Calculated properties

r2SCAN predicts that the (100) face of ordered PbSe₀.₄Te₀.₆ (I4/mmm, #139) (4.5 Å thick layer) has an average nearest-neighbour interatomic distance of 2.953 Å, a distance between the top and bottom atomic planes of the slab of 2.977 Å and a closest atom–atom distance of 2.853 Å. r2SCAN gives the (100) face of Ag₄Al₃ (Immm, #71) (4.6 Å thick layer) an average nearest-neighbour interatomic distance of 2.739 Å, a distance between the top and bottom atomic planes of the slab of 3.034 Å and a closest atom–atom distance of 2.694 Å.